Simulation summary

crystal & symmetry & functional & wavelength (dip in reflectance) [nm] & reflectance (dip in reflectance) [%] \\
\hline
Ca2Ge2Bi & #65 & r²SCAN+rVV10 & 700 & 34 \\
MoMnGaC & #186 & DFT (r2SCAN) & 410 & 46 \\
Ca3Ga2Sn2 & C2/m & DFT (r2SCAN) & 600 & 46 \\
Ca4P & #221 & r²SCAN+rVV10 & 420 & 32 \\
HfPdZnAl & #216 & DFT (r2SCAN) & 410 & 39 \\
Y3Ga2Si2 & #12 & DFT (r2SCAN) & 750 & 41 \\
MgZr5Rh6 & #71 & DFT (r2SCAN) & 500 & 39 \\
CrMnAs & #216 & DFT (r2SCAN) & 690 & 33 \\